DFT results

At the DFT (r2SCAN) level, S on O's site in amorphous HfO2 (mean over sites, Fermi level at the valence band's top, against orthorhombic S8 and O2 molecules) (remark: the same calculation in HSE06 failed its lab check; a learned potential made the glass) shows a formation energy E^f[X^q] at q = +2 of 1.09 eV.
At the DFT (r2SCAN) level, C in an interstitial position (C_i) in a-O66.67Te33.33 (mean over sites, Fermi level at the valence band's top, against graphite) (remark: the same calculation in HSE06 failed its lab check; a learned potential made the glass) shows a formation energy E^f[X^q] at q = +4 of -5.22 eV, a formation energy E^f[X^q] at q = +3 of -3.44 eV, a formation energy E^f[X^q] at q = +2 of -2.50 eV and a formation energy E^f[X^q] at q = 0 of 1.00 eV.
According to hybrid DFT (HSE06), a F substitutional on N (FN) in a-Si40N40O20 (mean over sites, Fermi level at the valence band's top, against F2 molecules and N2 molecules) (remark: this method failed its lab check in oxides; a learned potential made the glass; a lower structure may be missing) has a formation energy E^f[X^q] at q = +2 of -3.95 eV and a formation energy E^f[X^q] at q = +1 of -1.91 eV.
According to hybrid DFT (HSE06), Cl in an interstitial position (Cl_i) in a-O60La20Al20 (mean over sites, Fermi level at the valence band's top, against Cl2 molecules) (remark: this method failed its lab check; a learned potential made the glass) has a formation energy E^f[X^q] at q = 0 of 0.95 eV and a formation energy E^f[X^q] at q = -1 of 2.01 eV.
At the DFT (r2SCAN) level, interstitial Ni in amorphous La2O3 (mean over sites, Fermi level at the valence band's top, against fcc Ni) (remark: the same calculation in HSE06 failed its lab check; a learned potential made the glass) shows a formation energy E^f[X^q] at q = +4 of -3.20 eV, a formation energy E^f[X^q] at q = +3 of -3.12 eV, a formation energy E^f[X^q] at q = +2 of -2.50 eV, a formation energy E^f[X^q] at q = +1 of -0.76 eV and a formation energy E^f[X^q] at q = 0 of 1.62 eV.
According to DFT (r2SCAN), interstitial C in amorphous In2O3 (mean over sites, Fermi level at the valence band's top, against graphite) (remark: the same calculation in HSE06 failed its lab check; a learned potential made the glass; only 1 of 5 sites gave a value) has a formation energy E^f[X^q] at q = -1 of 6.02 eV.
According to DFT (r2SCAN), a Cr substitutional on Al (CrAl) in a-O60Al40 (mean over sites, Fermi level at the valence band's top, against bcc Cr and fcc Al) (remark: the same calculation in HSE06 failed its lab check; a learned potential made the glass) has a formation energy E^f[X^q] at q = +3 of 3.09 eV, a formation energy E^f[X^q] at q = +2 of 2.17 eV, a formation energy E^f[X^q] at q = +1 of 1.93 eV, a formation energy E^f[X^q] at q = 0 of 2.84 eV and a formation energy E^f[X^q] at q = -1 of 6.38 eV.
According to hybrid DFT (HSE06), interstitial H in amorphous TiO2 (mean over sites, Fermi level at the valence band's top, against H2 molecules) (remark: this method failed its lab check; a learned potential made the glass; the carrier often lies away from the defect) has a formation energy E^f[X^q] at q = -1 of 3.59 eV.